formula, symmetry, method, result
Cr2KOF5, P4/mmm, PBE+U, net magnetic moment μ 0.0 Bohr magnetons per atom
double perovskite TaYSr2O6, -, PBE, density 6.26 g cm⁻³; energy relative to competing phases -28 meV per atom; cohesive energy (E_coh) 6.61 eV per atom
PbBa4Te4S, R3m, r²SCAN+rVV10, density 5.52 g cm⁻³; energy relative to competing phases 30 meV per atom; cohesive energy (E_coh) 4.34 eV per atom
YNaCs2I6, Fm-3m, HSE06+D3, net magnetic moment μ 0.0 Bohr magnetons per atom
Ni3Os2Si2O12, C2/m, PBE, bulk modulus B 248 GPa
Ga2PdRu, Fm-3m, r2SCAN, bulk modulus B 194 GPa
FeTiH6, F-43m, r2SCAN, E_f -0.1 eV per atom
Ag2PtPd, R-3m, r2SCAN, density 13.45 g cm⁻³; energy relative to competing phases 1 meV per atom; cohesive energy (E_coh) 3.96 eV per atom; D(EF) 0.41 per eV per atom
Ta2ZnGa2Al3, P-4m2, r2SCAN, shear modulus 105 GPa; E-modulus 252 GPa
CaO6, Fddd, r2SCAN, E_f -0.7 eV per atom
ZrVP, Pnma, r2SCAN, density 6.27 g cm⁻³; energy relative to competing phases -120 meV per atom; cohesive energy (E_coh) 5.80 eV per atom; D(EF) 0.44 per eV per atom
Ir4EuB4, P42/n, r2SCAN, net magnetic moment μ 0.0 Bohr magnetons per atom